According to GW (G0W0@HSE06), monoclinic Sr2Ge3O8 in C2/m, no. 12 has a theoretical smallest direct gap of 5.971 eV. According to r2SCAN+D3(BJ), orthorhombic CCl2F3I in Cmce, no. 64 ([001] axis strained uniaxially by -2.4%) has a theoretical smallest direct gap of 2.569 eV. According to GW (G0W0@r2SCAN), trigonal Ba3SSe2 in P-3m1, no. 164 ((11-20) plane strained biaxially by +1%) has a theoretical smallest direct gap of 3.649 eV. According to evGW0@PBEsol, tetragonal cesium aluminum fluoride Cs3AlF6 in I4/mmm, no. 139 has a theoretical smallest direct gap of 9.687 eV.